Calculated properties

Ba6AsH6I3 [R-3m]; DFT (r2SCAN); volume 28.4 Å³/atom